First-principles data

Within DD-RSH-CAM, the Sc_Zn defect in ordered ZnSe0.25S0.75 (P-43m) (ordered phase of the alloy) is found to have a shortest Sc–S bond length, q = +1 of 2.43 angstrom, a magnitude of the Sc displacement from its lattice site for defect charge +1 of 0.05 angstrom, a shortest Sc–S bond length, q = 0 of 2.49 angstrom, a magnitude of the Sc displacement from its lattice site for defect charge 0 of 0.12 angstrom, a shortest Sc–S bond length, q = -1 of 2.45 angstrom and a magnitude of the Sc displacement from its lattice site for defect charge -1 of 0.35 angstrom.
The H_i defect in molybdenite (molybdenum(IV) sulfide) (P63/mmc) (net magnetization 0 μB (q = +1), 1 μB (q = 0)) was studied in HSE06 hybrid DFT, where its (0/+) defect level above the top of the valence band equals 0.91 eV and its donor ionization energy (0/+) equals 0.43 eV.